Computed values

When an O atom (neighbours Ga at 1.83 Å (which has 4 O), Ga at 1.93 Å (4 O), Ga at 1.97 Å (4 O); 2.11 Å from the defect) at an O vacancy (charge +2; the missing O was bonded to 2 Ga and 1 Zn; nearest metals Ga at 1.8 Å, Zn at 2.5 Å, Ga at 2.6 Å, Ga at 2.7 Å and Ga at 3.4 Å) in gallium zinc oxide (amorphous, 1 Ga per 1 Zn) (spectral broadening 1 eV, measured ZnO peak used as the energy calibration standard) is calculated with LAK with a full core hole on r2SCAN geometries (remark: such values missed their lab check; a learned potential made the glass; includes a lasting rearrangement of the glass), the onset of the O K-edge absorption (where the cross-section reaches 0.25 Mb) is 532.91 eV, the centroid of the O K-edge absorption (over 528 to 548 eV) is 538.56 eV, the peak energy of the O K-edge absorption (1st of 3 peaks) is 534.4 eV, the peak energy of the O K-edge absorption (2nd of 3 peaks) is 537.9 eV and the peak energy of the O K-edge absorption (3rd of 3 peaks) is 544.4 eV.

When an O atom (neighbours Ga at 1.86 Å (which has 4 O), Zn at 1.91 Å (4 O), In at 2.11 Å (5 O)) in amorphous multicomponent oxide with In, Ga and Zn cations in a mole ratio of 2:3:1 (undefected host, quenched structure no. 7, broadening width 1 eV, energies corrected to reproduce the experimental peak in ZnO) is calculated with r2SCAN with half a core hole (remark: such values missed their lab check; a learned potential made the glass), the onset of the O K-edge absorption (where the cross-section reaches 0.25 Mb) is 532.18 eV, the centroid of the O K-edge absorption (over 528 to 548 eV) is 538.97 eV, the peak energy of the O K-edge absorption (1st of 3 peaks) is 534.7 eV, the peak energy of the O K-edge absorption (2nd of 3 peaks) is 537.1 eV and the peak energy of the O K-edge absorption (3rd of 3 peaks) is 546.3 eV.

When an O atom (neighbours Ga at 1.83 Å (which has 4 O), Zn at 1.97 Å (5 O), In at 2.15 Å (5 O)) in amorphous InGaZnO4 cooled from the melt at 3 K/ps (undefected host, quenched structure no. 6, broadening width 1 eV, energies corrected to reproduce the experimental peak in ZnO) is calculated with r2SCAN with half a core hole (remark: such values missed their lab check; a learned potential made the glass), the onset of the O K-edge absorption (where the cross-section reaches 0.25 Mb) is 531.95 eV, the centroid of the O K-edge absorption (over 528 to 548 eV) is 538.86 eV, the peak energy of the O K-edge absorption (1st of 2 peaks) is 535.3 eV and the peak energy of the O K-edge absorption (2nd of 2 peaks) is 537.7 eV.

When the mean spectrum of 8 random O atoms in amorphous multicomponent oxide with In, Ga and Zn cations in a mole ratio of 2:1:3 (undefected host, quenched structure no. 7, broadening width 1 eV, energies corrected to reproduce the experimental peak in ZnO) is calculated with r2SCAN with half a core hole (remark: such values missed their lab check; a learned potential made the glass), the onset of the O K-edge absorption (where the cross-section reaches 0.25 Mb) is 531.90 eV, the centroid of the O K-edge absorption (over 528 to 548 eV) is 538.72 eV and the peak energy of the O K-edge absorption (the only peak) is 537.4 eV.

When an O atom (neighbours Ga at 1.85 Å (which has 4 O), Ga at 1.86 Å (5 O), Ga at 1.92 Å (5 O)) in amorphous Ga-Zn oxide (Ga:Zn = 5:1) (defect-free, quenched sample 5, 1 eV broadening, energy scale calibrated to ZnO's measured peak) is calculated with LAK with a full core hole on r2SCAN geometries (remark: such values missed their lab check; a learned potential made the glass), the onset of the O K-edge absorption (where the cross-section reaches 0.25 Mb) is 532.79 eV, the centroid of the O K-edge absorption (over 528 to 548 eV) is 539.33 eV, the peak energy of the O K-edge absorption (1st of 4 peaks) is 534.7 eV, the peak energy of the O K-edge absorption (2nd of 4 peaks) is 537.6 eV, the peak energy of the O K-edge absorption (3rd of 4 peaks) is 541.0 eV and the peak energy of the O K-edge absorption (4th of 4 peaks) is 542.6 eV.

When an O atom (neighbours Zn at 2.02 Å (which has 5 O), Zn at 2.03 Å (5 O), In at 2.11 Å (5 O), In at 2.26 Å (6 O)) in amorphous multicomponent oxide with In, Ga and Zn cations in a mole ratio of 4:1:1 (undefected host, quenched structure no. 7, broadening width 1 eV, energies corrected to reproduce the experimental peak in ZnO) is calculated with r2SCAN with half a core hole (remark: such values missed their lab check; a learned potential made the glass), the onset of the O K-edge absorption (where the cross-section reaches 0.25 Mb) is 531.57 eV, the centroid of the O K-edge absorption (over 528 to 548 eV) is 538.69 eV, the peak energy of the O K-edge absorption (1st of 4 peaks) is 534.1 eV, the peak energy of the O K-edge absorption (2nd of 4 peaks) is 537.0 eV, the peak energy of the O K-edge absorption (3rd of 4 peaks) is 539.8 eV and the peak energy of the O K-edge absorption (4th of 4 peaks) is 545.7 eV.

When an O atom (neighbours Ga at 1.89 Å (which has 4 O), Ga at 1.98 Å (4 O), Ga at 1.98 Å (4 O), In at 2.57 Å (5 O); 2.51 Å from the defect) at an O vacancy (charge +2; the missing O was bonded to 2 In and 1 Ga; nearest metals Ga at 2.2 Å, In at 2.5 Å, In at 2.6 Å, Ga at 3.1 Å and In at 3.4 Å) in amorphous multicomponent oxide with In, Ga and Zn cations in a mole ratio of 1:4:1 (spectral broadening 1 eV, measured ZnO peak used as the energy calibration standard) is calculated with r2SCAN with a full core hole (remark: such values missed their lab check; a learned potential made the glass), the onset of the O K-edge absorption (where the cross-section reaches 0.25 Mb) is 532.97 eV, the centroid of the O K-edge absorption (over 528 to 548 eV) is 538.29 eV, the peak energy of the O K-edge absorption (1st of 2 peaks) is 535.2 eV and the peak energy of the O K-edge absorption (2nd of 2 peaks) is 538.2 eV.

When an O atom (neighbours Ga at 1.85 Å (which has 4 O), Ga at 1.87 Å (4 O), Zn at 1.94 Å (3 O); 2.62 Å from the defect) at an O vacancy (charge 0; the missing O was bonded to 2 In, 1 Ga and 1 Zn; nearest metals Zn at 1.7 Å, In at 2.1 Å, In at 2.1 Å, Ga at 2.5 Å and In at 3.3 Å) in amorphous multicomponent oxide with In, Ga and Zn cations in a mole ratio of 1:2:1 (spectral broadening 1 eV, measured ZnO peak used as the energy calibration standard) is calculated with LAK with a full core hole on r2SCAN geometries (remark: such values missed their lab check; a learned potential made the glass), the onset of the O K-edge absorption (where the cross-section reaches 0.25 Mb) is 532.44 eV, the centroid of the O K-edge absorption (over 528 to 548 eV) is 538.74 eV, the peak energy of the O K-edge absorption (1st of 4 peaks) is 534.6 eV, the peak energy of the O K-edge absorption (2nd of 4 peaks) is 537.2 eV, the peak energy of the O K-edge absorption (3rd of 4 peaks) is 543.5 eV and the peak energy of the O K-edge absorption (4th of 4 peaks) is 546.3 eV.

We ran r2SCAN with half a core hole on an O atom (neighbours Ga at 1.82 Å (which has 4 O), Ga at 1.84 Å (4 O), In at 2.24 Å (6 O); 1.98 Å from the defect) at an O vacancy (charge +2; the missing O was bonded to 1 In and 2 Ga; nearest metals Ga at 2.2 Å, Ga at 2.3 Å, In at 2.5 Å, Ga at 2.8 Å and Ga at 3.6 Å) in amorphous In-Ga oxide (In:Ga = 1:1) (1 eV broadening, energy scale calibrated to ZnO's measured peak) (remark: such values missed their lab check; a learned potential made the glass) and found that its onset of the O K-edge absorption (where the cross-section reaches 0.25 Mb) is 532.56 eV, its centroid of the O K-edge absorption (over 528 to 548 eV) is 539.05 eV, its peak energy of the O K-edge absorption (1st of 2 peaks) is 535.0 eV and its peak energy of the O K-edge absorption (2nd of 2 peaks) is 544.2 eV.

When an O atom (neighbours Ga at 1.85 Å (which has 4 O), Zn at 1.89 Å (4 O), In at 2.17 Å (6 O)) in amorphous multicomponent oxide with In, Ga and Zn cations in a mole ratio of 3:2:1 (undefected host, quenched structure no. 6, broadening width 1 eV, energies corrected to reproduce the experimental peak in ZnO) is calculated with r2SCAN with half a core hole (remark: such values missed their lab check; a learned potential made the glass), the onset of the O K-edge absorption (where the cross-section reaches 0.25 Mb) is 531.90 eV, the centroid of the O K-edge absorption (over 528 to 548 eV) is 538.84 eV, the peak energy of the O K-edge absorption (1st of 2 peaks) is 535.5 eV and the peak energy of the O K-edge absorption (2nd of 2 peaks) is 541.8 eV.

When the mean spectrum of 8 random O atoms in indium gallium oxide (amorphous, 1 In per 2 Ga) (undefected host, quenched structure no. 5, broadening width 1 eV, energies corrected to reproduce the experimental peak in ZnO) is calculated with LAK with a full core hole on r2SCAN geometries (remark: such values missed their lab check; a learned potential made the glass), the onset of the O K-edge absorption (where the cross-section reaches 0.25 Mb) is 532.03 eV, the centroid of the O K-edge absorption (over 528 to 548 eV) is 538.50 eV and the peak energy of the O K-edge absorption (the only peak) is 533.7 eV.

When an O atom (neighbours Zn at 1.97 Å (which has 4 O), Zn at 1.98 Å (4 O), In at 2.06 Å (4 O), In at 2.35 Å (6 O)) in indium zinc oxide (amorphous, 2 In per 1 Zn) (undefected host, quenched structure no. 5, broadening width 1 eV, energies corrected to reproduce the experimental peak in ZnO) is calculated with r2SCAN with a full core hole (remark: such values missed their lab check; a learned potential made the glass), the onset of the O K-edge absorption (where the cross-section reaches 0.25 Mb) is 531.27 eV, the centroid of the O K-edge absorption (over 528 to 548 eV) is 538.58 eV, the peak energy of the O K-edge absorption (1st of 3 peaks) is 535.5 eV, the peak energy of the O K-edge absorption (2nd of 3 peaks) is 539.0 eV and the peak energy of the O K-edge absorption (3rd of 3 peaks) is 541.3 eV.

When an O atom (neighbours Ga at 1.81 Å (which has 4 O), Ga at 1.84 Å (4 O), Ga at 2.16 Å (5 O)) in amorphous Ga2O3 (defect-free, quenched sample 7, 1 eV broadening, energy scale calibrated to ZnO's measured peak) is calculated with LAK with a full core hole on r2SCAN geometries (remark: such values missed their lab check; a learned potential made the glass), the onset of the O K-edge absorption (where the cross-section reaches 0.25 Mb) is 532.17 eV, the centroid of the O K-edge absorption (over 528 to 548 eV) is 538.97 eV, the peak energy of the O K-edge absorption (1st of 3 peaks) is 533.7 eV, the peak energy of the O K-edge absorption (2nd of 3 peaks) is 539.9 eV and the peak energy of the O K-edge absorption (3rd of 3 peaks) is 545.5 eV.

When an O atom (of a hydroxyl; neighbours In at 2.06 Å (which has 6 O), In at 2.42 Å (5 O); H at 0.983 Å; 0.98 Å from the defect) at interstitial H (charge +1; as a hydroxyl; nearest metals Ga at 2.4 Å, In at 2.6 Å, Zn at 2.9 Å, In at 3.1 Å and In at 3.2 Å) in amorphous In-Ga-Zn oxide (In:Ga:Zn = 5:1:6) (1 eV broadening, energy scale calibrated to ZnO's measured peak) is calculated with r2SCAN with half a core hole (remark: such values missed their lab check; a learned potential made the glass), the onset of the O K-edge absorption (where the cross-section reaches 0.25 Mb) is 532.49 eV, the centroid of the O K-edge absorption (over 528 to 548 eV) is 539.65 eV, the peak energy of the O K-edge absorption (1st of 3 peaks) is 533.8 eV, the peak energy of the O K-edge absorption (2nd of 3 peaks) is 538.2 eV and the peak energy of the O K-edge absorption (3rd of 3 peaks) is 540.1 eV.

When an O atom (neighbours Ga at 1.91 Å (which has 5 O), In at 2.07 Å (5 O), In at 2.25 Å (6 O)) in amorphous multicomponent oxide with In, Ga and Zn cations in a mole ratio of 10:1:1 (undefected host, quenched structure no. 6, broadening width 1 eV, energies corrected to reproduce the experimental peak in ZnO) is calculated with r2SCAN with half a core hole (remark: such values missed their lab check; a learned potential made the glass), the onset of the O K-edge absorption (where the cross-section reaches 0.25 Mb) is 531.34 eV, the centroid of the O K-edge absorption (over 528 to 548 eV) is 538.56 eV, the peak energy of the O K-edge absorption (1st of 3 peaks) is 533.4 eV, the peak energy of the O K-edge absorption (2nd of 3 peaks) is 538.9 eV and the peak energy of the O K-edge absorption (3rd of 3 peaks) is 542.3 eV.

When an O atom (neighbours Zn at 1.91 Å (which has 4 O), In at 2.08 Å (6 O), In at 2.13 Å (6 O)) in indium zinc oxide (amorphous, 1 In per 5 Zn) (undefected host, quenched structure no. 5, broadening width 1 eV, energies corrected to reproduce the experimental peak in ZnO) is calculated with LAK with a full core hole on r2SCAN geometries (remark: such values missed their lab check; a learned potential made the glass), the onset of the O K-edge absorption (where the cross-section reaches 0.25 Mb) is 531.48 eV, the centroid of the O K-edge absorption (over 528 to 548 eV) is 538.29 eV, the peak energy of the O K-edge absorption (1st of 3 peaks) is 533.1 eV, the peak energy of the O K-edge absorption (2nd of 3 peaks) is 537.7 eV and the peak energy of the O K-edge absorption (3rd of 3 peaks) is 543.8 eV.

We ran r2SCAN with a full core hole on an O atom (neighbours In at 2.03 Å (which has 4 O), In at 2.04 Å (4 O), In at 2.12 Å (6 O); 1.82 Å from the defect) at an O vacancy (charge +2; the missing O was bonded to 3 In and 1 Ga; nearest metals In at 2.3 Å, Ga at 2.4 Å, In at 2.5 Å, In at 3.2 Å and Ga at 3.5 Å) in indium gallium oxide (amorphous, 2 In per 1 Ga) (spectral broadening 1 eV, measured ZnO peak used as the energy calibration standard) (remark: such values missed their lab check; a learned potential made the glass) and found that its onset of the O K-edge absorption (where the cross-section reaches 0.25 Mb) is 531.64 eV, its centroid of the O K-edge absorption (over 528 to 548 eV) is 538.39 eV, its peak energy of the O K-edge absorption (1st of 3 peaks) is 533.1 eV, its peak energy of the O K-edge absorption (2nd of 3 peaks) is 537.5 eV and its peak energy of the O K-edge absorption (3rd of 3 peaks) is 543.3 eV.

We ran LAK with a full core hole on r2SCAN geometries on the mean spectrum of 8 random O atoms in indium zinc oxide (amorphous, 1 In per 2 Zn) (undefected host, quenched structure no. 1, broadening width 1 eV, energies corrected to reproduce the experimental peak in ZnO) (remark: such values missed their lab check; a learned potential made the glass) and found that its onset of the O K-edge absorption (where the cross-section reaches 0.25 Mb) is 531.55 eV, its centroid of the O K-edge absorption (over 528 to 548 eV) is 538.34 eV, its peak energy of the O K-edge absorption (1st of 2 peaks) is 534.1 eV and its peak energy of the O K-edge absorption (2nd of 2 peaks) is 537.0 eV.

We ran r2SCAN with a full core hole on an O atom (neighbours Zn at 1.98 Å (which has 5 O), In at 2.07 Å (6 O), In at 2.15 Å (7 O), In at 2.28 Å (6 O)) in amorphous In-Ga-Zn oxide (In:Ga:Zn = 2:1:1) (defect-free, quenched sample 8, 1 eV broadening, energy scale calibrated to ZnO's measured peak) (remark: such values missed their lab check; a learned potential made the glass) and found that its onset of the O K-edge absorption (where the cross-section reaches 0.25 Mb) is 532.02 eV, its centroid of the O K-edge absorption (over 528 to 548 eV) is 538.50 eV, its peak energy of the O K-edge absorption (1st of 2 peaks) is 533.9 eV and its peak energy of the O K-edge absorption (2nd of 2 peaks) is 538.4 eV.

We ran r2SCAN with a full core hole on an O atom (neighbours Zn at 1.87 Å (which has 4 O), Zn at 1.90 Å (4 O), In at 2.09 Å (5 O)) in amorphous multicomponent oxide with In, Ga and Zn cations in a mole ratio of 1:1:2 (undefected host, quenched structure no. 8, broadening width 1 eV, energies corrected to reproduce the experimental peak in ZnO) (remark: such values missed their lab check; a learned potential made the glass) and found that its onset of the O K-edge absorption (where the cross-section reaches 0.25 Mb) is 531.74 eV, its centroid of the O K-edge absorption (over 528 to 548 eV) is 538.37 eV, its peak energy of the O K-edge absorption (1st of 5 peaks) is 533.2 eV, its peak energy of the O K-edge absorption (2nd of 5 peaks) is 536.7 eV, its peak energy of the O K-edge absorption (3rd of 5 peaks) is 538.5 eV and its peak energy of the O K-edge absorption (4th of 5 peaks) is 541.7 eV.

We ran LAK with a full core hole on r2SCAN geometries on an O atom (of a hydroxyl; neighbours Ga at 2.10 Å (which has 6 O), In at 2.13 Å (6 O), In at 2.33 Å (5 O); H at 0.980 Å; 0.98 Å from the defect) at interstitial H (charge +1; as a hydroxyl; nearest metals Ga at 2.3 Å, In at 2.4 Å, Ga at 2.5 Å, In at 2.7 Å and Ga at 2.8 Å) in amorphous In-Ga oxide (In:Ga = 1:5) (1 eV broadening, energy scale calibrated to ZnO's measured peak) (remark: such values missed their lab check; a learned potential made the glass) and found that its onset of the O K-edge absorption (where the cross-section reaches 0.25 Mb) is 533.52 eV, its centroid of the O K-edge absorption (over 528 to 548 eV) is 539.57 eV, its peak energy of the O K-edge absorption (1st of 3 peaks) is 535.1 eV, its peak energy of the O K-edge absorption (2nd of 3 peaks) is 537.6 eV and its peak energy of the O K-edge absorption (3rd of 3 peaks) is 540.2 eV.

When an O atom (neighbours Ga at 1.84 Å (which has 4 O), Zn at 1.95 Å (4 O), Ga at 1.96 Å (5 O)) in amorphous Ga-Zn oxide (Ga:Zn = 2:1) (defect-free, quenched sample 8, 1 eV broadening, energy scale calibrated to ZnO's measured peak) is calculated with r2SCAN with half a core hole (remark: such values missed their lab check; a learned potential made the glass), the onset of the O K-edge absorption (where the cross-section reaches 0.25 Mb) is 532.29 eV, the centroid of the O K-edge absorption (over 528 to 548 eV) is 539.11 eV, the peak energy of the O K-edge absorption (1st of 2 peaks) is 534.5 eV and the peak energy of the O K-edge absorption (2nd of 2 peaks) is 538.0 eV.

When a hydroxyl's O at interstitial H (charge +1) in indium gallium oxide (amorphous, 3 In per 1 Ga) is calculated with r2SCAN with a full core hole (remark: such values missed their lab check; a learned potential made the glass; some sites aren't minima in HSE06; some sites include a lasting rearrangement of the glass), the onset of the O K-edge absorption (where the cross-section reaches 0.25 Mb, with 1 eV broadening, calibrated to ZnO's measured peak, mean over 33 sites) is 533.40 eV, the onset of the O K-edge absorption (where the cross-section reaches 0.25 Mb, with 1 eV broadening, calibrated to ZnO's measured peak, lowest of 33 sites) is 532.73 eV, the onset of the O K-edge absorption (where the cross-section reaches 0.25 Mb, with 1 eV broadening, calibrated to ZnO's measured peak, highest of 33 sites) is 534.31 eV, the scatter (1σ) of the onset of the O K-edge absorption (over 33 sites) is 0.38 eV, the onset of the O K-edge absorption (where the cross-section reaches 0.25 Mb, with 1 eV broadening, calibrated to ZnO's measured peak, mean over the 9 sites where it's bonded to 2 In and 1 Ga) is 533.63 eV and the onset of the O K-edge absorption (where the cross-section reaches 0.25 Mb, with 1 eV broadening, calibrated to ZnO's measured peak, mean over the 17 sites where it's bonded to 3 In) is 533.24 eV.

When an O atom (neighbours Ga at 1.86 Å (which has 5 O), In at 2.03 Å (5 O), In at 2.20 Å (6 O)) in amorphous multicomponent oxide with In, Ga and Zn cations in a mole ratio of 1:3:2 (undefected host, quenched structure no. 5, broadening width 1 eV, energies corrected to reproduce the experimental peak in ZnO) is calculated with r2SCAN with half a core hole (remark: such values missed their lab check; a learned potential made the glass), the onset of the O K-edge absorption (where the cross-section reaches 0.25 Mb) is 531.51 eV, the centroid of the O K-edge absorption (over 528 to 548 eV) is 539.06 eV, the peak energy of the O K-edge absorption (1st of 4 peaks) is 534.2 eV, the peak energy of the O K-edge absorption (2nd of 4 peaks) is 538.7 eV, the peak energy of the O K-edge absorption (3rd of 4 peaks) is 540.8 eV and the peak energy of the O K-edge absorption (4th of 4 peaks) is 547.3 eV.